Calculated properties

r2SCAN+rVV10 gives the polar o-phase of HfO2 (Pca2₁) ((001)-oriented film, -3% biaxial strain) a volume per cation site of 31.78 Å³, a mean polar displacement of the anions from their fluorite sites of 0.307 Å and a mean in-plane stress (positive if tensile) of -16.5 GPa.
r2SCAN+rVV10 gives a free-standing (-111) slab of monoclinic (P21/c) ZrO2 with 2 cation layers (H2O coverage of 4 per 44 Å² on each side) (remark: not checked against measurements) a mean cation Bader charge in cation layer 1 (counted from the surface, mean of both faces) of 2.68 e.
ωB97M-V//ωB97X-D3(BJ) predicts that the gas-phase dissociation IrOI⁻ → IrI⁻ + O (remark: not checked against measurements; a ground state's spin is unsure) has a dissociation energy at 0 K of 5.51 eV.
r2SCAN+rVV10 gives dual cation-doped m-HfO2 (P21/c) with Al on 12.5% and Si on 6.25% of cation sites and charge-compensating vacancies on 3.12% of O sites (stress-free, Hf26Al4Si2O62 SQS supercell, one configuration) a mean Born effective charge of Al of 3.23 e, a mean Born effective charge of Hf of 5.01 e, a mean Born effective charge of Si of 3.91 e and a mean Born effective charge of O of -2.44 e.
PBEsol predicts that copper cluster (n = 4) on a bare GaAs(110) substrate (putative global minimum, unreacted with the surface) (remark: the same calculation in r2SCAN+rVV10 missed its lab check; an atom lies within the surface; rests on an intact structure that is metastable against reacting with the surface) has a binding energy per atom against isolated adatoms (positive if bound) of 0.72 eV, an energy to detach one atom as an isolated adatom of 1.23 eV, an energy per atom relative to the bulk metal of 0.86 eV, a binding energy per atom against free atoms (positive if bound) of 3.22 eV and an energy to split into adsorbed clusters of 2 and 2 atoms of 0.68 eV.
harmonic transition-state theory on RPBE//rev-vdW-DF2 predicts that dissociation of adsorbed CH3NH into CH2NH* and H* on Al-terminated Al3Ti(110) has a log10 of the forward rate constant in s⁻¹ (200 °C) of -4.3, a log10 of the forward rate constant in s⁻¹ (300 °C) of -1.4, a log10 of the forward rate constant in s⁻¹ (400 °C) of 0.7 and a log10 of the backward rate constant in s⁻¹ (300 °C, per site at unit coverages) of 8.3.
HISS gives a P_O center in alpha-quartz SiO2 (spin magnetic moments of 1 and 0 μB in charge states 0 and -1, respectively) (remark: such values missed their lab check) an emission width at 0 K (electron capture at charge 0) of 0.62 eV and an emission width at 0 K (hole capture at charge -1) of 0.63 eV.
optB88-vdW//rev-vdW-DF2 gives CO adsorbed on the Mo(110) surface precovered with 8.0 × 10^14 O atoms/cm² (simulation cell of 1.12 nm² in the surface plane) (remark: the same calculation in rev-vdW-DF2 missed its lab check on clean surfaces) an adsorption energy (negative if bound) of -1.44 eV and a change in adsorption energy from the clean surface (positive if weaker) of 0.46 eV.
HSE06 on r2SCAN geometries predicts that an O atom (bonded to 2 In and 1 Ga; 3.17 Å from the defect) at an O vacancy (charge 0; the missing O was bonded to 2 Ga and 1 Zn; nearest metals Ga at 1.6 Å, Zn at 1.6 Å, Ga at 1.7 Å, Zn at 3.1 Å and In at 3.3 Å) in amorphous InGaZnO4 (remark: such values missed their lab check; a learned potential made the glass) has a quadrupole coupling C_Q of ¹⁷O of 5.15 MHz.
optB88-vdW//rev-vdW-DF2 gives the reaction HCO* → CH* + O* on Al-terminated RuAl(100) (remark: the same calculation in rev-vdW-DF2 missed its lab check) an activation barrier from the adsorbed reactant of 0.40 eV.
r²SCAN gives H interstitial in 2:2:1 (In:Ga:Zn) amorphous In-Ga-Zn oxide (remark: a learned potential made the glass; not checked against measurements; leaves out levels buried in the valence band; some of its traps are shallow in r2SCAN, and may ionise in a larger cell) a standard deviation over sites of the filled Kohn-Sham defect level (charge -1, as a hydroxyl beside two trapped electrons) of 0.24 eV.
HSE06 on r2SCAN+rVV10 geometries predicts that a free-standing (100) slab of monoclinic (P21/c) Hf0.5Zr0.5O2 with 2 cation layers (clean surfaces, Hf and Zr occupying alternate lattice planes) (remark: not checked against measurements; the k-mesh can miss a band edge) has an ionisation energy (mean of both faces) of 8.36 eV, an electron affinity (mean of both faces) of 3.30 eV and a computed band gap (counting any surface states) of 5.1 eV.
DD-RSH-CAM predicts that a Ru_Li center in LiNbO3-type LiTaO3 (remark: a further charge may be stable; the carriers may be the host's own; a charge may not be stable) has a highest stable charge of 5 e.
HSE06 (relaxed in HSE06) gives N on O's site in amorphous In-Zn oxide (In:Zn = 2:1) (at an O site originally bonded to In at 2.09 Å, In at 2.09 Å, In at 2.12 Å) (remark: a learned potential made the glass; not checked against measurements, and a related check on crystals missed; one site in one model; includes a lasting rearrangement of the glass) a transition level below conduction band (0/-1) of 0.14 eV, a transition level above valence band (+1/-1) of 1.91 eV and a transition level above valence band (0/-1) of 1.76 eV.
optB88-vdW//r2SCAN+rVV10 gives the reaction Si-H* + Mo(C6H6)2 → Si-Mo(C6H6)(C6H6·H)* on Si(100)-(2×1), with one H on each dimer atom (1.18 nm² cell) (remark: r2SCAN+rVV10 missed its lab check on barriers; a lower path may exist) an activation barrier (from the adsorbed state) of 2.12 eV.
DD-r2SCAN gives a nearest-neighbor Ge_Si–V_N pair in β-Si3N4 (space group P6_3/m) (at the N site with 3 Si neighbors (average distance 1.74 Å), spin moment 0 μB in the -1 charge state and 1 μB in the -2 charge state, with the -1 charge state in a metastable structure) a transition level above valence band (-1/-2) of 5.25 eV and a transition level below conduction band (-1/-2) of 1.70 eV.